Calculated properties

Within DD-RSH-CAM, a Sn dopant on an As site in zinc-blende AlAs (remark: this method missed its lab check on levels) is found to have a no-phonon line energy for electron trapping by the defect in charge state 0 of 1.30 eV, a Franck-Condon shift dFC for capture of an electron by a center of charge 0 of 0.34 eV, an average phonon energy for electron capture in charge state 0 of 39 meV, a lower bound on the Huang–Rhys factor S for electron capture in charge state 0 of 8.8, a classical CC-diagram barrier to nonradiative electron trapping by a defect of charge 0 of 0.66 eV and a PL peak position for radiative electron capture by the 0 charge state of 0.96 eV.
Within CCSD(T)//ωB97X-D3(BJ), dissociative electron attachment to gas-phase RuO2(OH) forming OH⁻ and RuO2 (remark: not checked against measurements; some of this molecule's thresholds have a large triples correction) is found to have a 0 K thermochemical limit for the reaction of 1.52 eV.
the aqueous conversion of [NiF4(H2O)2]²⁻ (distorted octahedral, triplet) to [NiF4(H2O)]²⁻ (square pyramidal, triplet) (balanced by liquid water) was studied in ωB97M-V/SMD//B3LYP-D4 with no outer waters (remark: not checked against measurements; a species may have a lower form), where its standard Gibbs free energy change at 25 °C equals 2.8 kJ mol⁻¹.
Within LC-ωPBE-D3(BJ)/SMD//B3LYP-D4, the wet-chemical oxidation of silicon by an aqueous NH3/H2O2 mixture as modeled at the Si-Si bond of the SiH(SiH3)2-SiH3 cluster (3 more explicit waters, c(etchant) = 1 mol/L, etchant preassembled, oxidation in multiple steps) (remark: this method missed its lab check; the change with temperature is unreliable) is found to have a log₁₀(k_TST/s⁻¹) per bond (80 °C, [preassociated etchant] = 1 M) of -5.6.
the reaction NH2NH* → NH2* + NH* on N/Ti-terminated TiN(100) was studied in harmonic transition-state theory on r²SCAN+rVV10//rev-vdW-DF2 (remark: the same calculation in rev-vdW-DF2 missed its lab check on barriers), where its log10 k_fwd (s⁻¹) at 200 °C equals 5.2, its log10 k_fwd (s⁻¹) at 300 °C equals 6.7, its log10 k_fwd (s⁻¹) at 400 °C equals 7.8 and its log10 of the site-normalized backward rate constant in s⁻¹ at unit coverages, 300 °C equals -3.1.
a parallel-oriented BN bilayer during a lateral shift of its top layer from Ab Bc to Ab Ca stacking (-2% in-plane biaxial strain, sites labeled bottom to top, uppercase for anions and lowercase for cations) was studied in rev-vdW-DF2 (remark: not checked against measurements), where its a (fixed at the monolayer value for the given strain) equals 2.459 Å, its change in the potential step ΔV = V(vacuum above) − V(vacuum below) equals -242.3 mV, its switchable 2D sheet polarization (half the size of the change in dipole per area normal to the plane) equals 1.072 pC/m, its C11 (2D, monolayer) equals 328.9 N/m and its C12 (2D, monolayer) equals 90.1 N/m.
A Ga substitutional next to the C interstitial in diamond cubic Si [Fd-3m] (defect charge -1, Cs point symmetry) was studied in PBEsol at r²SCAN's lattice, where its mean C–Si distance over 3 neighbors of the defect C atom in a 64-site cell with one k-point equals 1.796 Å.
Within r²SCAN, a Zn atom (bonded to 4 O; 3.76 Å from the defect) at an O vacancy holding one H (charge -1; as H on metal; the missing O was bonded to 2 In, 1 Ga and 1 Zn; nearest metals Zn at 1.8 Å, In at 1.8 Å, Ga at 1.9 Å, In at 2.7 Å and Ga at 3.3 Å) in non-crystalline InGaZnO4 formed by cooling at 270 kelvin per picosecond (remark: not checked against measurements; a learned potential made the glass; it may ionize in a larger cell; metals trap two of the electrons, and in HSE06 such forms are almost never as stable as charge +1; includes a lasting rearrangement of the glass; without the cell's charged background, about 0.2 eV higher per unit of positive charge; with the core hole its sign may differ) is found to have an initial-state Zn 1s core-level binding energy shift relative to the Zn average in the defect-free film of 0.01 eV and a Zn 1s binding energy shift in the initial-state approximation, relative to the same atom without the defect of -0.29 eV.
TiO⁺ formation via neutral loss of OH from TiO(OH)⁺ in the gas phase was studied in ωB97M-V//ωB97X-D3(BJ) (remark: not checked against measurements), where its dissociation energy D_0 equals 4.23 eV.
A surface Ru atom (bonded to H, 6 Al and 4 Ru, and to Si of the adsorbate; 0.1 Å above the adsorbate-free surface's top heavy atom) beside reacted SiH2 (split into SiH (on Ru) and H (on Ru)) on bare RuAl(110) surface (surface concentration Γ = 1.00 nm⁻²) was studied in r²SCAN ΔSCF on r²SCAN+rVV10 geometries (remark: its lab check passed, but had no case like this; its calibration, in a metal, may not carry over; other products may be lower), where its binding energy Eb of the ruthenium 3d5/2 level with respect to the Fermi energy after calibration to one experimental line equals 279.06 eV.
Within r²SCAN+rVV10//rev-vdW-DF2, the dissociation of adsorbed H2 into 2 H adatoms on Si-terminated tetragonal MoSi2(112) at an initial H coverage of 9.7 nm⁻² (supercell area of 1.24 nm²) (remark: the same calculation in rev-vdW-DF2 missed its lab check on clean surfaces' barriers; the barrier may be too high, as the path starts above the reactants' lowest state; the surface itself rearranges; the layer rearranges into a higher form than its reference, and a lower one may exist; DFT didn't follow the whole path) is found to have an activation barrier relative to the adsorbed reactant of 1.37 eV and an energy of the activated complex relative to the reactant in the gas phase of 1.30 eV.
F in the symmetric tilt Σ3(111)/[1-10] GB of fcc Ir (0.77 nm² per solute atom) was studied in PBEsol (remark: only its sign in r2SCAN was checked against measurements), where its effect of solute on work of separation, per solute atom, Rice-Wang (positive = cohesion-enhancing, negative = embrittling), ground-state solute site on either fracture surface equals -4.19 eV.
A Ti dopant on a Ni site in MnP-type NiSi was studied in PBEsol (remark: not checked against measurements), where its algebraically smallest eigenvalue of Pij, the elastic dipole tensor (positive if the crystal expands) equals 8.6 eV, its intermediate eigenvalue of the elastic dipole tensor (positive for lattice expansion) equals 8.9 eV and its largest principal value of the elastic dipole tensor (positive for lattice expansion) equals 10.9 eV.
An O atom (bonded to 1 Ga and 3 Zn at 1.81 to 2.20 Å) in amorphous GaZnO_x (Ga/Zn = 1/5) (pristine structure from quench run 1) was studied in r²SCAN (remark: such values missed their lab check; a learned potential made the glass), where its nuclear quadrupole coupling constant C_Q of ¹⁷O equals 3.45 MHz and its quadrupole asymmetry parameter η equals 0.24.
Within HSE06, a C dopant on an O site in quartz-type GeO2 (remark: this charge state isn't settled) is found to have a r_min(C–Ge), charge state q = -2 of 1.82 Å and an off-centre displacement of the C atom at charge -2 of 0.28 Å.
a freestanding polar orthorhombic (Pmn2_1) HfO2 (110) slab with 4 cation layers (indexed with a = 3.4 Å, b = 5.1 Å, c = 3.8 Å, no adsorbates) was studied in r²SCAN+rVV10 (remark: not checked against measurements), where its tensile (+) or compressive (−) surface stress along the cell's 7.23 Å axis equals 5.13 N/m, its surface stress component perpendicular to the 7.23 Å axis (positive in tension) equals 4.42 N/m and its unsigned shear surface stress along the cell's 7.23 Å side equals 0.69 N/m.